Calculated properties

We ran r2SCAN on Br1 Ca1 N1 Sr1 (P-3m1) and found that its average electron effective mass is 0.76 m_0.

We ran mBJ on In1 N2 Sc1 (R-3m) and found that its average electron effective mass is 0.87 m_0.

When As1 Ca1 H1 (Pnma) is calculated with PBEsol, the average electron effective mass is 0.46 m_0.

When Al3 As3 In2 P2 (R3m) is calculated with r2SCAN, the average electron effective mass is 0.36 m_0.

We ran r2SCAN on Br1 Cl3 Cs2 In1 K1 (Pm) and found that its average electron effective mass is 0.69 m_0.

When I1 Li1 O6 Sr2 (R-3) is calculated with PBEsol+D3(BJ), the average electron effective mass is 0.74 m_0.

We ran LDA on Ge1 Hf2 O8 Sn1 (I-4m2) and found that its average electron effective mass is 0.42 m_0.

We ran optB88-vdW on Hf1 Pt2 Se5 Te1 (Cm) (remark: doubtful) and found that its average electron effective mass is 0.83 m_0.

We ran rVV10 on Na2AcYTeS3 (Pm) and found that its average electron effective mass is 0.57 m_0.

When Al1 Lu1 O8 Ta2 (Imm2) is calculated with PBEsol, the average electron effective mass is 0.84 m_0.

We ran SOGGA on Br5 Fr2 Li3 (C2/m) and found that its average electron effective mass is 0.32 m_0.

We ran HSE06 on Cd4 Mg1 S3 Te2 (R3m) and found that its average electron effective mass is 0.17 m_0.

We ran r2SCAN on Ga2Al2P3Sb (Cmm2) and found that its average electron effective mass is 0.22 m_0.

We ran HLE17 on Pt1 S1 Si1 (Pca21) and found that its average electron effective mass is 0.22 m_0.

When chalcopyrite ZnGeN2 is calculated with PBEsol, the average electron effective mass is 0.17 m_0.

We ran HISS on As2 Li1 Sb1 (I-42d) and found that its average electron effective mass is 0.53 m_0.

When NaIn2ClBr2 (I4/mmm) is calculated with r2SCAN, the average electron effective mass is 0.46 m_0.

When Ba4Zn2Sb3P (Cm) is calculated with r2SCAN, the average electron effective mass is 0.65 m_0.

When As2 Lu1 O8 Sc1 (I-4) is calculated with PBEsol, the average electron effective mass is 0.93 m_0.

We ran r²SCAN+D3(BJ) on Cd1 Mg1 S1 Se2 Zn1 (P1) and found that its average electron effective mass is 0.17 m_0.

We ran HISS on Mo3Si4Ge2 (C2) and found that its average electron effective mass is 0.44 m_0.

We ran LDA on YInCO (P63mc) and found that its average electron effective mass is 0.29 m_0.

We ran rev-vdW-DF2 on Ba1 In2 Se3 Te1 (C2) and found that its average electron effective mass is 0.33 m_0.

We ran PBEsol on Ba1 H1 Mg1 P1 (P63mc) and found that its average electron effective mass is 0.39 m_0.